r2SCAN+rVV10 predicts that B2 K1 O6 P1 (Cc) (gap: HSE06, wavelength: 250, thickness: 500) has a computed Kane energy at the minimum direct band gap of 0.11 eV.
DFT (r2SCAN) predicts that F15 Hg8 O4 Sb3 (P-1) has a computed Kane energy at the minimum direct band gap of 0.41 eV.
r2SCAN+rVV10 predicts that Cs2 O2 Sn1 (P2_12_12_1) has a computed Kane energy at the minimum direct band gap of 0.95 eV.
DFT (r2SCAN) predicts that Hg1 S2 Sr1 (R-3m) has a computed Kane energy at the minimum direct band gap of 1.43 eV.